InGa5N2As4 (Pm), Se substituting for As (site 3 of 4), 1 in 8
functional: LDA
remark: doubtful: it includes the strain energy of another functional's geometry
substitution energy E_sub: -0.39 eV

tetragonal Y2ZrSb3 (I4/mmm), Pb substituting for Sb (next to 2 Y and 4 Zr), substituted fraction x = 1/15
functional: LDA
remark: doubtful: it includes the strain energy of another functional's geometry
substitution energy E_sub: 0.84 eV

Ti6PdBi (Pm-3), Pb substituting for Bi, 1 in 4
functional: r²SCAN
substitution energy E_sub: 0.16 eV

monoclinic TiNb2C2 (C2/c), Ag substituting for Ti, substituted fraction x = 1/6
functional: r2SCAN+SOC
substitution energy E_sub: 4.29 eV

monoclinic ZrTiSe4 (P2/m), Hf substituting for Zr, substituted fraction x = 1/4
functional: rVV10
substitution energy E_sub: 0.10 eV

tetragonal Sn2TiO4 (P4_2/mbc), Zr substituting for Sn, substituted fraction x = 1/8
functional: HSE06
remark: doubtful: it includes the strain energy of another functional's geometry
substitution energy E_sub: -2.31 eV

tetragonal Y2FeCo3Si4 (P-4m2), Cu substituting for Co (site 2 of 3), substituted fraction x = 1/12
functional: SevenNet-l3i5 (machine-learned potential)
substitution energy E_sub: 0.92 eV

rhombohedral Na3Pt10Si5 (R32), Ag substituting for Pt (site 1 of 3), substituted fraction x = 1/20
functional: r²SCAN
substitution energy E_sub: 0.58 eV

Ta2Si (I4/mcm), Hf substituting for Ta, 1 in 16
functional: optB88-vdW
remark: doubtful: it includes the strain energy of another functional's geometry
substitution energy E_sub: -0.30 eV

Cr3Si-type Nb3Si, Co substituting for Nb, substituted fraction x = 1/24
functional: LDA
remark: doubtful: it includes the strain energy of another functional's geometry
substitution energy E_sub: -0.13 eV

rhombohedral La8GeP3Te4 (R-3m), Br substituting for Te (site 1 of 2), substituted fraction x = 1/8
functional: PBEsol
substitution energy E_sub: -0.16 eV

monoclinic lithium titanium pyrophosphate (P2_1), Si substituting for P (site 2 of 2), substituted fraction x = 1/8
functional: r²SCAN
substitution energy E_sub: -2.04 eV

A15 Ta3Au (Pm-3n), Nb substituting for Ta, substituted fraction x = 1/24
functional: HSE06
remark: doubtful: it includes the strain energy of another functional's geometry
substitution energy E_sub: -0.12 eV

monoclinic Ga2B5N6As (Cm), Cd substituting for Ga (3-fold site), substituted fraction x = 1/6
functional: r2SCAN+SOC
remark: doubtful: it includes the strain energy of another functional's geometry
substitution energy E_sub: 2.59 eV

hexagonal Co2Al5 (P6_3/mmc), Sn substituting for Co (12-fold site), substituted fraction x = 1/8
functional: r²SCAN
substitution energy E_sub: 4.18 eV

orthorhombic Y2Ni4ZnAs3 (C222), Au substituting for Ni (site 2 of 3), substituted fraction x = 1/12
functional: LDA
remark: doubtful: it includes the strain energy of another functional's geometry
substitution energy E_sub: 1.08 eV